First-principles data

Formula & Symmetry & Case & Method & Remark & Result & experiment \\
\hline
trigonal HfSnS3Se & #156 & +2.4% uniaxial strain along [1-100] & GW (G0W0@LDA) & - & computed VBM–CBM gap 1.00 eV & - \\
cubic CoTi & #221 & - & DFT (PBEsol) & - & net magnetization 0.40 μ_B/atom & - \\
24R-carborundum & - & +1% biaxial strain in the (0001) plane & GFN1-xTB (tight binding) & - & mh* (harmonic average over directions) 0.745 m_e & unstrained SiC (6H, P63mc): hole mass 1 m_e (single overall value) \\
orthorhombic ZnGa2S4 (zinc gallium sulfide) & #40 & - & DFT (PBE) & - & average volume per atom 21.9 Å^3/atom & - \\
trigonal ordered InSe0.75S0.25 & #156 & -1% uniaxial strain along [1-100] & MACE-MPA-0+D3(BJ) (machine-learned potential) & - & elastic strain energy 0.542 meV/atom; applied uniaxial stress (σ > 0 for tension) -0.588 GPa & - \\
rhombohedral SrMgI4 & #166 & - & rev-vdW-DF2 & - & average volume per atom 38.2 Å^3/atom & - \\
orthorhombic LiC & #71 & -2.25% biaxial strain in the (100) plane & GW (G0W0@PBEsol) & - & computed smallest valence-to-conduction band gap at the same k-point 5.549 eV & - \\
monoclinic NiIn4AuSn4 & #5 & - & DFT (PBE) & - & formation energy -0.10 eV/atom & - \\
trigonal ordered Ga0.5Al0.5N & #156 & P3m1 order with 25% unlike pairs & DFT (PBE) & - & average volume per atom 11.2 Å^3/atom & - \\
tetragonal WNi2 & #139 & - & DFT (PBE) & doubtful: the cell is unstable against strain in DFT & single-crystal elastic constant C11 260.6 GPa; single-crystal elastic constant C12 280.6 GPa; single-crystal elastic constant C13 190.1 GPa; single-crystal elastic constant C33 429.2 GPa; single-crystal elastic constant C44 107.2 GPa & - \\
cubic Ni4TiAl3 & #229 & on the lattice of Ni4Al3Sn & DFT-LDA & - & net magnetization 0.00 μ_B/atom & - \\
tetragonal ordered ZnS0.5Se0.5 & #115 & - & CHGNet 0.3.0 (machine-learned potential) & - & arithmetic mean of the Voigt and Reuss shear moduli 19.59 GPa; E_VRH 50.23 GPa; single-crystal elastic constant C11 58.04 GPa; single-crystal elastic constant C12 21.61 GPa; single-crystal elastic constant C13 31.68 GPa; single-crystal elastic constant C33 62.14 GPa & - \\